LDA predicts that In3Al2GaN6 (indium aluminum gallium nitride) (Cm) (remark: doubtful: it includes the strain energy of another functional's geometry) has a mixing energy relative to InGaN2 and InAlN2 in the Cm structure of -2.791 meV per atom.